Calculated properties

compound & space group & system & theory & remark & result \\
\hline
TaNiB & Cmcm & (0 0 1) surface, 4.6 Å film & r2SCAN & doubtful & DOS near EF (about ±0.2 eV) 0.790 states/eV per atom \\
HfTa2Se6 & C2/m & sheet, 2 layers & HSE06+D3(BJ) & - & DOS near EF (about ±0.2 eV) 0.416 states/eV per atom \\
RhNiCu4 & P4/mmm & - & HSE06 & - & DOS near EF (about ±0.2 eV) 0.408 states/eV per atom \\
Au & R-3m & (0001) surface, 21.4 Å film & PBEsol+D3(BJ) & - & DOS near EF (about ±0.2 eV) 0.313 states/eV per atom \\
CoPt3Ni3 & - & (010)-oriented film, about 7 Å thick (on the ordered crystal's own axes), with Ru for the outermost Pt & HSEsol & - & DOS near EF (about ±0.2 eV) 0.324 states/eV per atom; spin polarisation of the electronic states near the Fermi level -16.25 %; largest single-site spin moment (m_max) 2.377 Bohr magnetons \\
BaPd2Ga & P6_3/mmc & (10-10) surface, 3.8 Å film & HSE06 & - & DOS near EF (about ±0.2 eV) 0.455 states/eV per atom \\
CaAuZn3 & I4mm & (1 0 0) surface, 6.1 Å film & EV93 & doubtful & DOS near EF (about ±0.2 eV) 0.454 states/eV per atom \\
Ta2CoAl3 & P63/mmc & (10-10) surface, 8.8 Å film & PBEsol & - & DOS near EF (about ±0.2 eV) 0.568 states/eV per atom \\
MgNi2Si2 & I4/mmm & (1 0 0) surface, 5.7 Å film & HSE12s & - & DOS near EF (about ±0.2 eV) 0.377 states/eV per atom \\
Pd3Sb2 & Ibam & - & LDA & - & DOS near EF (about ±0.2 eV) 0.405 states/eV per atom \\
TaAu5 & - & (10-10)-oriented film, about 13 Å thick ({11-20} on the underlying hexagonal axes) & LDA & - & DOS near EF (about ±0.2 eV) 0.591 states/eV per atom \\
Fe2ZnAl & I-4m2 & (1 0 0) surface, 3.6 Å film & r2SCAN+rVV10 & - & DOS near EF (about ±0.2 eV) 0.600 states/eV per atom; largest single-site spin moment (m_max) 2.691 Bohr magnetons \\
RhCu5 & C2/m & (0 1 0) surface, 7.3 Å film & r2SCAN & - & DOS near EF (about ±0.2 eV) 0.489 states/eV per atom \\
SrPt2GaAl & I-4m2 & (1 0 0) surface, 6.3 Å film & r2SCAN & - & DOS near EF (about ±0.2 eV) 0.431 states/eV per atom \\
Y3Au2Zn & - & (110)-oriented film, about 13 Å thick & r2SCAN & - & DOS near EF (about ±0.2 eV) 0.666 states/eV per atom \\
ZrNb2C3 & Immm & (0 1 0) surface, 4.5 Å film & HSE12s+SOC & - & DOS near EF (about ±0.2 eV) 0.325 states/eV per atom \\
Ag4Si & P-42_1c & - & LDA & - & DOS near EF (about ±0.2 eV) 0.092 states/eV per atom \\
TiMo3 & Immm & (0 1 0) surface, 6.6 Å film & BEEF-vdW & - & DOS near EF (about ±0.2 eV) 1.327 states/eV per atom \\
Pd6Au5Ag & P2/m & (001) surface, 6.9 Å film & HSE06 & - & DOS near EF (about ±0.2 eV) 0.424 states/eV per atom \\
Ca2Pd2Cu & Fdd2 & (1 0 0) surface, 4.8 Å film & r2SCAN & - & DOS near EF (about ±0.2 eV) 0.325 states/eV per atom \\
Ti2CrCN2 & Immm & - & PBEsol & - & DOS near EF (about ±0.2 eV) 0.441 states/eV per atom; spin polarisation of the electronic states near the Fermi level 15.56 %; GH 183.9 GPa; E_VRH 449.8 GPa; largest single-site spin moment (m_max) 1.789 Bohr magnetons; νH 0.223 \\
ScCo4Sb2 & P42/mnm & (100) surface, 10.9 Å film & BEEF-vdW & - & DOS near EF (about ±0.2 eV) 1.116 states/eV per atom; spin polarisation of the electronic states near the Fermi level -63.41 %; largest single-site spin moment (m_max) 1.808 Bohr magnetons \\
MnIr2Al3 & P4/mmm & - & HSE12 & - & DOS near EF (about ±0.2 eV) 0.204 states/eV per atom; spin polarisation of the electronic states near the Fermi level -48.98 %; largest single-site spin moment (m_max) 3.682 Bohr magnetons \\
RuTlOCl4 & C2/m & - & r2SCAN+rVV10 & - & DOS near EF (about ±0.2 eV) 0.353 states/eV per atom \\
ZrNiSi & P4/nmm & (001) surface, 12.7 Å film & HSE06 & - & DOS near EF (about ±0.2 eV) 0.275 states/eV per atom \\
HfZr2Ga2 & P4/mbm & (1 0 0) surface, 3.6 Å film & r2SCAN & - & DOS near EF (about ±0.2 eV) 1.661 states/eV per atom \\
Ru2Si & C2/m & (1 0 0) surface, 14.6 Å film & r2SCAN & - & DOS near EF (about ±0.2 eV) 0.722 states/eV per atom \\
ScRuCoP2 & I-4m2 & - & MS0 & - & DOS near EF (about ±0.2 eV) 0.353 states/eV per atom \\
Pd2Ge3 & Pnma & (0 0 1) surface, 9.5 Å film & optB88-vdW & - & DOS near EF (about ±0.2 eV) 0.345 states/eV per atom \\
Y2RhNiAl & - & (100)-oriented film, about 8 Å thick (on the ordered crystal's own axes), with Zn for the outermost Al & r2SCAN & - & DOS near EF (about ±0.2 eV) 0.714 states/eV per atom \\
Ta2Ni3Zn & P6_3/mmc & (10-10) surface, 8.4 Å film & PBEsol & - & DOS near EF (about ±0.2 eV) 1.132 states/eV per atom \\
LaPdGaAl & R3m & (11-20) surface, 6.4 Å film & LDA & - & DOS near EF (about ±0.2 eV) 0.916 states/eV per atom \\